[HISS] hexagonal SrMgOTe in P6_3mc: elastic tensor component C13 = 31.10 GPa, elastic tensor component C33 = 75.25 GPa, elastic tensor component C44 = 27.99 GPa, Poisson's ratio (Hill) = 0.276, aggregate compressional wave velocity VP = 4.398 km s⁻¹, transverse wave speed cT in a polycrystalline solid = 2.445 km s⁻¹